- AlH(CH3)2* dissociation to AlH(CH3)* + CH3* on the Al termination of θ-CuAl2(001) at a precoverage of 9.6 Cl atoms nm⁻², 1.46 nm² surface supercell: rev-vdW-DF2 (remark: the layer has a lower arrangement that the search missed; the barrier may be too high, as the path starts above the reactants' lowest state; the surface itself rearranges; the layer rearranges into a higher form than its reference, and a lower one may exist; may include a further rebuilding of the surface) Al-C distance in the transition state (breaking bond) 2.54 Å, magnitude of the transition state's imaginary frequency (rigid slab) 9 cm-1, net Bader charge on the adsorbate in the transition state 0.10 e, zero-point correction to the forward barrier 0.04 eV
- dissociation of adsorbed Al(CH2CHCH2)Cl into adsorbed AlCl and CH2CHCH2 on the Al-terminated NiAl(100) surface: rev-vdW-DF2 (remark: the saddle has no imaginary mode on a rigid slab; the barrier may be too low, as DFT didn't follow the whole path) Al-C distance in the transition state (breaking bond) 2.50 Å, net Bader charge on the adsorbate in the transition state -2.36 e, zero-point correction to the forward barrier -0.02 eV
- reaction Al(Me-amd)(C2H5)2* → Al(Me-amd)(C2H5)* + C2H5* on Al-terminated Ni2Al3(10-11), Me-amd: N,N'-dimethylacetamidinate: rev-vdW-DF2 (remark: further bonds break past the saddle) Al-C distance in the transition state (breaking bond) 2.92 Å, magnitude of the transition state's imaginary frequency (rigid slab) 78 cm-1, net Bader charge on the adsorbate in the transition state -1.58 e, zero-point correction to the forward barrier -0.02 eV